DFT results

1. rhombohedral Ga1 In1 O3 (No. 148): PBE length of lattice vector a 5.293 Å, unit-cell parameter c 14.27 Å
2. trigonal Ge3 Si3 Sn2 (No. 156), substitutional Ga impurity at the Sn site (next to 1 Ge and 3 Si), 1 in every 8 substituted: PBEsol length of lattice vector a 4.065 Å, unit-cell parameter c 13.44 Å, average distance from the dopant site to its 4 nearest neighbors 2.415 Å, change in cell volume per atom -1.661 %
3. trigonal Al1 In1 N3 Sc1 (No. 164), substitutional Hf impurity at the Sc site, 1 in every 8 substituted: r2SCAN length of lattice vector a 3.124 Å, unit-cell parameter c 15.32 Å, average distance from the dopant site to its 6 nearest neighbors 2.210 Å, change in cell volume per atom 0.254 %
4. trigonal As1 Ga3 N1 P1 (No. 156), substitutional Te impurity at the P site, 1 in every 4 substituted: LDA length of lattice vector a 3.715 Å, unit-cell parameter c 9.152 Å, average distance from the dopant site to its 4 nearest neighbors 2.585 Å, change in cell volume per atom 4.543 %
5. HfTiS4 (P-3m1), Sb substituting for Hf, 11.1% Sb: PBE+D3(BJ) length of lattice vector a 3.502 Å, unit-cell parameter c 11.28 Å, average distance from the dopant site to its 6 nearest neighbors 2.565 Å, change in cell volume per atom 0.528 %
6. MnAlO3 (P-1), Sn substituting for Mn, 1 in 6: r2SCAN length of lattice vector a 4.856 Å, b 4.953 Å, unit-cell parameter c 5.241 Å, average distance from the dopant site to its 5 nearest neighbors 2.048 Å, change in cell volume per atom 2.524 %
7. tetragonal C2 Hf1 Zr1 (No. 123): PBEsol length of lattice vector a 3.280 Å, unit-cell parameter c 4.638 Å, calculated density 9.776 g/cm^3, mean nearest-neighbour distance 2.319 Å, shortest interatomic distance 2.319 Å
8. orthorhombic tantalum pentoxide (No. 55): PBEsol length of lattice vector a 5.702 Å, b 11.96 Å, unit-cell parameter c 3.572 Å, calculated density 6.024 g/cm^3, mean nearest-neighbour distance 1.864 Å, average distance between Ta and its 5 nearest neighbours 1.925 Å; vs observed: Ta2O5 (phase not stated): density = 8.2 g/cm³ (given as specific gravity)
9. orthorhombic La2 Ni1 O4 (No. 69): PBEsol length of lattice vector a 5.541 Å, b 5.540 Å, unit-cell parameter c 12.64 Å, calculated density 6.855 g/cm^3, mean nearest-neighbour distance 2.179 Å, average distance between Ni and its 4 nearest neighbours 1.959 Å; vs observed: density = 7.02 g/cm³ (powder, 298 K, from literature cell parameters, X-ray density)
10. altaite (lead telluride), substitutional Bi impurity at the Te site, 1 in every 16 substituted: PBEsol length of lattice vector a 6.436 Å, average distance from the dopant site to its 6 nearest neighbors 3.198 Å, change in cell volume per atom -0.408 %
11. 1T-TiSe2 (P-3m1): r2SCAN+D3(BJ) length of lattice vector a 3.534 Å, unit-cell parameter c 6.048 Å; vs observed: a = 3.548, c = 5.988 Å (trigonal C6, 298 K)
12. tetragonal Lu2 Nb1 O8 V1 (No. 82): PBEsol length of lattice vector a 5.047 Å, unit-cell parameter c 10.83 Å
13. trigonal C6 Si3 Ta1 Ti2 (No. 156), substitutional Bi impurity at the Ti site (site 2 of 2), 1 in every 6 substituted: PBEsol length of lattice vector a 3.195 Å, unit-cell parameter c 16.30 Å, average distance from the dopant site to its 4 nearest neighbors 2.286 Å, change in cell volume per atom 2.312 %
14. WMoSi4 (P21/m): r2SCAN length of lattice vector a 4.517 Å, b 4.539 Å, unit-cell parameter c 7.848 Å
15. TiPt3SSe7 (Pm), Cl substituting for Se (site 2 of 7), 1 in 14: r2SCAN+D3(BJ) length of lattice vector a 6.182 Å, b 3.645 Å, unit-cell parameter c 11.40 Å, average distance from the dopant site to its 3 nearest neighbors 2.544 Å, change in cell volume per atom -0.471 %
16. hexagonal Co3 Ru1 (No. 194): PBEsol length of lattice vector a 5.013 Å, unit-cell parameter c 3.999 Å